DFT results

Task: estimate the PET-MAD-S 1.6 (machine-learned potential) result for Sr$_{2}$PtPd$_{3}$ (R-3m) (+1.6% (10-10) biaxial strain).
Answer: min. optical phonon freq. at Γ (imag. as negative) 78.38 cm^-1

Q: What does r²SCAN give for Ti$_{2}$BC (Amm2)?
A: The min. optical phonon freq. at Γ (imag. as negative) is 305.6 cm^-1.

Task: estimate the GGA-PBEsol result for ordered In$_{0.5}$GaAl$_{0.5}$O$_{3}$ (R-3) (+1.5% (0001) biaxial strain).
Answer: min. optical phonon freq. at Γ (imag. as negative) 113.7 cm^-1, direction-averaged optical dielectric constant 4.195, long-wavelength index of refraction (isotropic average) 2.048 and optical birefringence (extraordinary minus ordinary) -0.187

Q: What does GGA-PBEsol give for ordered In$_{0.5}$Al$_{0.25}$Ga$_{0.25}$S (Cm) (+0.5% (010) biaxial strain)?
A: The min. optical phonon freq. at Γ (imag. as negative) is 19.05 cm^-1, the direction-averaged optical dielectric constant is 9.322 and the long-wavelength index of refraction (isotropic average) is 3.053.

Q: What does GGA-PBEsol give for RbAu2PSe4 (I222) (at 1.5 GPa)?
A: The min. optical phonon freq. at Γ (imag. as negative) is 10.64 cm^-1.

Q: What does PET-MAD-S 1.6 (machine-learned potential) give for BSi$_{2}$P (I-42d) (pressurized to 4 GPa)?
A: The min. optical phonon freq. at Γ (imag. as negative) is 212.5 cm^-1.

Q: What does r²SCAN give for SrAgSn$_{3}$ (I4mm)?
A: The min. optical phonon freq. at Γ (imag. as negative) is 43.26 cm^-1.

Q: What does PET-MAD-S 1.6 (machine-learned potential) give for GaAl$_{4}$N$_{2}$As$_{3}$ (R3m) (+0.75% (0001) biaxial strain)?
A: The min. optical phonon freq. at Γ (imag. as negative) is 55.18 cm^-1.

Q: What does PET-OMat-S (machine-learned potential) give for La$_{3}$AlS (Pm-3m)?
A: The min. optical phonon freq. at Γ (imag. as negative) is 46.38 cm^-1.

Task: estimate the PBEsol+D3(BJ) result for BeCuP (F-43m).
Answer: min. optical phonon freq. at Γ (imag. as negative) 248.3 cm^-1

Task: estimate the r²SCAN result for GaAlNAs (R3m).
Answer: min. optical phonon freq. at Γ (imag. as negative) 57.90 cm^-1

Q: What does GGA-PBEsol give for VFe$_{4}$Pd (F-43m) (lattice fixed to that of NbFe$_{4}$Pd) (remark: doubtful)?
A: The min. optical phonon freq. at Γ (imag. as negative) is 138.2 cm^-1.

Task: estimate the GGA-PBEsol result for ordered In$_{0.8}$Ga$_{0.2}$P$_{0.8}$Sb$_{0.2}$ (R3m).
Answer: min. optical phonon freq. at Γ (imag. as negative) 27.48 cm^-1

Q: What does SevenNet-l3i5 (machine-learned potential) give for epsilon-Cu$_{3}$Sn (Pmmn) (-0.8% (001) biaxial strain)?
A: The min. optical phonon freq. at Γ (imag. as negative) is 73.05 cm^-1.

Q: What does rev-vdW-DF2 give for Heusler Ru$_{2}$MnGa (remark: not the ground state)?
A: The min. optical phonon freq. at Γ (imag. as negative) is 222.4 cm^-1.

Q: What does GGA-PBEsol give for Li$_{2}$CdSiSe$_{4}$ (I-4) (uniaxially strained by -0.8% along [100])?
A: The min. optical phonon freq. at Γ (imag. as negative) is 52.06 cm^-1.